Relaxed structures from a DFT study of one CO2 molecule on free-standing monolayer h-BN with a 16-atom hole (four rings, fused as in pyrene) whose 10 rim atoms each carry one H; the relaxed defect's two sides differ

They can include metastable forms, forms that only their symmetry keeps from distorting, and reference structures, such as a clean host or a free molecule. Many lattices were held, and may come from another functional. Learned potentials proposed many of the starting structures, and made any amorphous part.

A sheet (56 B, 1 C, 10 H, 56 N and 2 O atoms), relaxed in r2SCAN+rVV10:
125
Lattice="19.9864 0 0 -9.9932 17.3087 0 0 0 14" pbc="T T F"
H 16.429 0.118 5.95
H 16.6 1.955 5.936
B 14.348 0.365 6.048
N 14.344 1.818 6.047
B 15.566 2.551 6.014
H 18.105 3.017 6.039
H 7.683 15.275 6.014
N 5.562 16.926 5.997
B 13.093 2.535 6.12
H 0.603 3.013 6.109
N -1.885 4.024 6.083
N 13.097 3.976 6.149
N 15.59 3.975 6.076
B -0.64 4.709 6.143
B 14.343 4.7 6.138
B 16.851 4.697 6.105
N 4.343 14.784 6.132
N 6.812 14.771 6.063
B 5.592 15.505 6.059
N 3.102 16.956 6.119
B 11.85 0.367 6.169
N 11.848 1.812 6.166
B 10.603 2.532 6.218
N 0.605 4.02 6.154
N 10.602 3.975 6.228
B 1.854 4.691 6.229
B 11.849 4.697 6.204
N -3.141 6.142 6.171
N 11.851 6.138 6.234
N 14.347 6.14 6.192
N -0.64 6.153 6.201
B -1.89 6.864 6.209
B 0.61 6.862 6.243
B 13.1 6.858 6.233
B 15.599 6.86 6.206
B 5.606 11.188 6.243
N 3.105 12.625 6.233
N 5.608 12.627 6.2
N 8.118 12.632 6.222
B 1.857 13.349 6.242
B 4.354 13.347 6.187
B 6.857 13.355 6.161
N 1.853 14.791 6.213
B 0.608 15.513 6.243
B 3.102 15.511 6.152
N 0.608 16.956 6.227
B 6.858 0.371 6.335
B 9.354 0.368 6.267
N 4.37 1.816 6.335
N 6.862 1.814 6.319
N 9.355 1.812 6.261
H 2.12 1.894 6.32
B 3.132 2.534 6.31
B 5.623 2.541 6.321
B 8.111 2.534 6.288
N 3.112 3.96 6.276
N 5.611 3.978 6.306
N 8.107 3.976 6.283
B 4.36 4.695 6.291
B 6.86 4.699 6.295
B 9.355 4.696 6.262
N 1.861 6.137 6.255
N 4.358 6.135 6.286
N 6.856 6.139 6.29
N 9.353 6.138 6.271
B 3.106 6.858 6.278
B 5.606 6.859 6.288
B 8.105 6.859 6.282
B 10.602 6.857 6.263
N -4.389 8.302 6.258
N -1.891 8.306 6.257
N 0.61 8.305 6.272
N 3.109 8.3 6.283
N 5.607 8.301 6.283
N 8.104 8.3 6.281
N 10.602 8.299 6.282
N 13.1 8.299 6.273
B -3.139 9.024 6.276
B -0.64 9.024 6.276
B 1.859 9.023 6.281
B 4.356 9.023 6.279
B 6.855 9.023 6.276
B 9.352 9.016 6.284
B 11.853 9.016 6.291
B 14.35 9.022 6.286
N -5.639 10.464 6.324
N -3.139 10.465 6.31
N -0.64 10.466 6.295
N 1.859 10.465 6.281
N 4.358 10.465 6.265
N 6.858 10.465 6.258
N 9.353 10.459 6.283
N 11.852 10.458 6.314
B -4.387 11.185 6.332
B -1.889 11.187 6.311
B 0.609 11.186 6.287
B 3.107 11.186 6.261
B 8.106 11.184 6.255
B 10.603 11.168 6.303
B 13.099 11.182 6.335
N -1.889 12.629 6.324
N 0.608 12.628 6.28
N 10.603 12.615 6.308
B -3.138 13.35 6.349
B -0.64 13.349 6.299
B 9.363 13.328 6.263
B 11.845 13.33 6.34
H -8.189 14.525 6.339
H 9.411 14.525 6.263
N -0.64 14.792 6.29
B -1.887 15.513 6.32
N -1.889 16.958 6.313
B 4.371 0.384 6.359
O 19.367 0.404 6.441
N -6.898 12.629 6.363
N -4.387 12.624 6.36
B -5.634 13.349 6.385
N -5.589 14.765 6.422
N -3.133 14.794 6.356
H -6.461 15.268 6.445
B -4.385 15.512 6.385
N -4.393 16.966 6.368
H -6.68 17.136 6.365
C -9.89 17.273 7.252
O -9.176 16.838 8.065

A sheet (56 B, 1 C, 10 H, 56 N and 2 O atoms), relaxed in r2SCAN+rVV10:
125
Lattice="19.9864 0 0 -9.9932 17.3087 0 0 0 14" pbc="T T F"
O -9.226 16.673 5.92
C 10.063 17.155 6.72
O 19.35 0.335 7.517
B 4.37 0.39 7.579
B 6.857 0.377 7.632
N 4.369 1.822 7.587
N 6.861 1.819 7.636
H 2.119 1.899 7.56
B 3.131 2.539 7.588
B 5.622 2.546 7.616
N 3.111 3.966 7.621
N 5.61 3.984 7.627
B 4.359 4.701 7.628
N 4.357 6.141 7.641
B 3.105 6.864 7.646
N -4.389 12.629 7.643
B -5.637 13.354 7.637
B -3.14 13.355 7.642
N -5.592 14.77 7.594
N -3.136 14.799 7.633
H -6.464 15.274 7.576
B -4.387 15.517 7.606
N -4.395 16.971 7.599
H -6.681 17.142 7.56
B 9.352 0.374 7.712
N 9.354 1.817 7.714
B 8.11 2.54 7.674
H 0.602 3.016 7.747
N 0.603 4.024 7.715
N 8.105 3.982 7.675
N 10.6 3.98 7.746
B -0.642 4.713 7.742
B 1.853 4.696 7.659
B 6.859 4.705 7.653
B 9.354 4.702 7.705
N 1.859 6.142 7.65
N 6.855 6.145 7.663
N 9.352 6.143 7.699
N 11.849 6.143 7.738
N -0.642 6.157 7.703
B -1.892 6.869 7.713
B 0.608 6.867 7.669
B 5.604 6.865 7.659
B 8.103 6.865 7.685
B 10.601 6.863 7.713
B 13.099 6.863 7.736
B 15.598 6.865 7.742
N -4.39 8.307 7.7
N -1.892 8.311 7.681
N 0.609 8.31 7.66
N 3.107 8.306 7.66
N 5.605 8.307 7.68
N 8.102 8.306 7.699
N 10.6 8.304 7.705
N 13.099 8.304 7.705
B -3.14 9.029 7.68
B -0.642 9.029 7.666
B 1.857 9.029 7.665
B 4.355 9.029 7.684
B 6.853 9.028 7.707
B 9.351 9.022 7.712
B 11.851 9.021 7.702
B 14.348 9.027 7.691
N -5.641 10.469 7.669
N -3.141 10.47 7.66
N -0.642 10.472 7.662
N 1.857 10.47 7.683
N 4.356 10.47 7.718
N 6.855 10.471 7.749
N 9.351 10.465 7.737
N 11.85 10.463 7.701
B -4.389 11.19 7.658
B -1.891 11.192 7.658
B 0.607 11.192 7.68
B 3.105 11.191 7.72
B 10.601 11.173 7.733
B 13.097 11.188 7.681
N -6.9 12.635 7.678
N -1.891 12.634 7.655
N 0.606 12.634 7.699
B 11.844 13.335 7.738
B -0.643 13.355 7.682
B 1.855 13.354 7.747
N -0.643 14.798 7.694
B -1.89 15.519 7.663
B 0.605 15.518 7.745
N -1.891 16.963 7.665
B 11.848 0.372 7.819
N 11.846 1.817 7.817
B 10.601 2.538 7.759
H 18.104 3.02 7.84
N -1.887 4.027 7.805
N 13.095 3.981 7.82
B 11.848 4.702 7.768
B 14.342 4.705 7.818
B 16.849 4.701 7.813
N -3.142 6.146 7.757
N 14.346 6.144 7.765
B 5.604 11.193 7.761
B 8.104 11.189 7.773
N 3.103 12.631 7.762
N 5.605 12.632 7.821
N 8.116 12.637 7.834
N 10.602 12.62 7.765
B 9.362 13.332 7.822
B 4.351 13.352 7.824
H -8.188 14.53 7.776
N 1.851 14.796 7.781
N 0.606 16.961 7.759
N 14.343 1.823 7.933
B 13.091 2.54 7.858
B 15.566 2.556 7.942
N 15.589 3.979 7.864
B 6.854 13.359 7.883
H 9.411 14.529 7.857
N 4.34 14.789 7.884
B 3.099 15.516 7.85
N 3.099 16.961 7.878
B 14.345 0.37 7.953
H 16.6 1.961 8.012
N 6.808 14.775 7.989
B 5.588 15.51 7.973
N 5.558 16.931 8.028
H 16.424 0.123 8.08
H 7.678 15.279 8.053
